First-principles data

rutile GeO2 (P42/mnm), interstitial vanadium (V, which isn't a vacancy), in the lowest form on its migration path
functional: PBEsol
remark: the supercell may bias an open shell's anisotropy; not checked against measurements
lowest principal value of the force dipole tensor at defect charge q = +3, Fermi level at the top of the valence band (positive when it dilates the crystal): 14.7 eV
median eigenvalue of P_ij for q = +3 and E_F = E_v (positive = lattice expansion): 22.1 eV
highest elastic dipole principal value for the defect with charge +3, Fermi level at the top of the valence band (expansion positive): 37.0 eV

hydroxylated monoclinic HfO2(-111) with 2.3 terminal OH and 2.3 bridging OH per nm², recoil ejection of O from the surface, O atom 1.75 Å below the topmost atom, with 3 O-Hf bonds to the surface, recoil along the outward surface normal, 1.31 nm² cell, 0 K
functional: r2SCAN molecular dynamics
remark: not checked against measurements; from the kinematics of one elastic head-on hit from behind, so not a sputtering threshold
incident He ion energy E_i at which T_max reaches the recoil threshold: 16.3 eV
incident Ne ion energy E_i at which T_max reaches the recoil threshold: 10.6 eV
incident Ar ion energy E_i at which T_max reaches the recoil threshold: 12.8 eV
incident Kr ion energy E_i at which T_max reaches the recoil threshold: 19.4 eV
incident Xe ion energy E_i at which T_max reaches the recoil threshold: 27.0 eV
electron beam energy at the knock-on threshold: 71.3 keV

borophosphosilicate glass with three B and two P to 14 Si (modelled as Si28B6P4O75), reaction P=O + H2 → P(H)-OH of one molecule with one P=O bond, at one 1.46 Å bond picked for a low transition state, with the attacked P bonded to O at 1.46, O at 1.55, O at 1.57 and O at 1.57 Å, and the double bond's O to 1 P
functional: rev-vdW-DF2 on r2SCAN+rVV10 geometries
remark: the same calculation in r2SCAN+rVV10 missed its lab check on reaction energies; the glass is a bond-switching model
ΔE_r with respect to the isolated gas molecule and the empty glass host (exothermic if < 0): 0.96 eV

Mn substituting for Ni at the coincidence interface of Si-terminated NiSi2(111) with O-terminated α-quartz SiO2(0001), solute on an Ni site, 2.3 Å from the interface, 0.88 nm²/solute, 7:4 matched surface cells, rotated 19.1°, SiO2 strained by 2.4%/2.4%
functional: r2SCAN
remark: not checked against measurements; an idealized interface, with no sites tried inside the SiO2; the partner has distorted
segregation energy relative to a substitutional site in bulk NiSi2 (negative = favorable segregation): 1.09 eV